First-principles data

Q: What does HSE06 hybrid DFT give for an O vacancy near the HfO₂-on-Si(001) interface after F addition to the defect (depth 1.1 Å into a-HfO₂ above interface 1, the upper Si(001) face) (remark: one site in one model; not checked against measurements)?
A: The passivation energy relative to F₂ molecules (negative if exothermic) with the Fermi level at Si midgap is -4.69 eV and the reaction energy for passivation by HF with release of 1/2 H₂ (EF at Si mid-gap, negative = exothermic) is -1.79 eV.

Q: What does r2SCAN meta-GGA give for V_O + F near the interface of m-HfO₂(001) on amorphous SiO₂ (2.0 Å from interface 1 on the amorphous SiO₂ side) (remark: one site in one model; not checked against measurements)?
A: The passivation reaction energy (negative if exothermic) exchanging atoms with F2 molecules (Fermi level at mid-gap of monoclinic HfO2) is -5.07 eV and the passivation reaction energy (negative if exothermic) from HF, releasing 1/2 H2 (Fermi level at mid-gap of monoclinic HfO2) is -2.25 eV.

Q: What does HSE06+D3(BJ) give for an S vacancy with added 2 F near the interface of amorphous HfO2 on monolayer MoS2 (1.5 Å into the monolayer MoS2 from interface 1) (remark: one site in one model; not checked against measurements)?
A: The energy of the passivation reaction with F₂ molecules as the atom reservoir, Fermi level at the mid-gap of monolayer MoS₂, exothermic < 0 is -6.91 eV and the passivation reaction energy (negative if exothermic) from 2 HF, releasing H2 (Fermi level at mid-gap of monolayer MoS2) is -1.10 eV.

Task: estimate the HSE06 hybrid DFT result for an interfacial N dangling bond backed by three Ga, with F added, in SiO₂ on the polar faces of Al₀.₂₅Ga₀.₇₅N (N-face Al₀.₂₅Ga₀.₇₅N(0001̄)/SiO₂, interface no. 2, 1.1 Å on the Al₀.₂₅Ga₀.₇₅N side) (remark: one site in one model; the site was built around H, so may be tight; a lower structure may be missing; the passivant doesn't stay bonded at the defect; the defect moves or rebonds away from this site; not checked against measurements).
Answer: ΔE(passivation) with F₂ molecules as the source or sink of atoms, for εF at midgap in Al₀.₂₅Ga₀.₇₅N (negative values exothermic) -1.12 eV and passivation energy using HF, liberating 1/2 H₂, negative when exothermic, with EF at gap centre of Al₀.₂₅Ga₀.₇₅N 1.79 eV

Q: What does r2SCAN meta-GGA give for defect complex of Al_In and F near the interface of amorphous HfO₂ on amorphous In₂O₃ (3.0 Å from interface 1 on the amorphous In₂O₃ side) (remark: one site in one model; includes a wider rearrangement of the stack; not checked against measurements)?
A: The defect passivation energy, F₂ molecule reference, mid-gap Fermi level of amorphous In₂O₃ (negative = energy released) is -2.64 eV and the reaction energy of passivation by HF with release of 1/2 H₂, Fermi level at midgap of amorphous In₂O₃ (negative = exothermic) is 0.18 eV.

Task: estimate the r2SCAN meta-GGA result for V_N + F near the Al₂O₃/GaN(0001) interface (N-face GaN(0001̄)/Al₂O₃, interface no. 2, 6.2 Å on the GaN side) (remark: one site in one model; not checked against measurements).
Answer: ΔE(passivation) with F₂ molecules as the source or sink of atoms, for εF at midgap in GaN (negative values exothermic) -4.26 eV and passivation energy using HF, liberating 1/2 H₂, negative when exothermic, with EF at gap centre of GaN -1.44 eV